Crystal; Space group; System; Theory; Remark; Result
CdTiCl6; C2, #5; -; PBE+D3(BJ); -; "lattice parameter a 6.389 Å; unit-cell parameter b 11.05 Å; length of lattice vector c 6.179 Å; theoretical density 3.032 g/cc; mean nearest-neighbor separation 2.391 Å; angle β between the conventional lattice vectors a and c 110.5 degrees"
ThNi2Ge2; I4/mmm, #139; substitutional antimony on the germanium site, +0.75% biaxial strain in the (001) plane (indexed on the ordered cell), 10% Sb doping; PBEsol; -; "lattice parameter a 4.165 Å; length of lattice vector c 9.643 Å; ⟨d⟩ from the doped site to its 5 NNs 2.585 Å; relative variation of the volume per atom 1.179 %"
BaPtGe; P213; (001) surface, 10.3 Å film; SCAN; -; computed band-gap energy 0.00 eV
TiCoNi2Si2; Pmc2_1, #26; -; PBE; doubtful: the average over energy may be far from the value at the Fermi level itself, and can even change the other way; electronic DOS in a window of about ±0.4 eV centered on the Fermi energy 0.761 states/eV per atom